Q: What does r2SCAN give for SnSi4CGe4 (I-4m2)?
A: The density of electronic states g(E) within roughly 0.4 eV on either side of the Fermi level is 0.131 states/eV per atom.

Q: What does HISS give for Y5SiSe5 (C2/m)?
A: The density of electronic states g(E) within roughly 0.4 eV on either side of the Fermi level is 0.184 states/eV per atom.